First-principles data

With PBEsol, we obtain for the (100) surface of tetragonal CeRuSi3 in I4mm (film thickness 10.4 Å) a density of states within about 0.2 eV of the Fermi energy of 1.345 states/eV per atom.